Formula & Symmetry & Case & Theory & Remark & a_iso(²⁷Al) [MHz] & Axial part b of the aluminum-27 hyperfine interaction (A∥ = A_iso + 2b) [MHz] \\
\hline
wurtzite AlN & P6₃mc & substitutional silver on the aluminum site (Ag_Al), charge 0, spin 1, about C1 symmetry, nucleus: Al with 4 N at 1.88 to 1.90 Å, 4.59 Å from the atom with the most spin & DD-PBE0 on HSE06 geometries & the isotropic part lacks core polarization & -7.37 & 0.35 \\
α-Al₂O₃ & R-3c & substitutional niobium on the aluminum site (Nb_Al), charge -1, spin 3/2, about C3 symmetry, nucleus: Al with 6 O at 1.79 to 2.01 Å, 3.24 Å from the atom with the most spin, mean of 3 alike & PBEsol on HSE06 geometries & the isotropic part lacks core polarization & 5.68 & 0.49 \\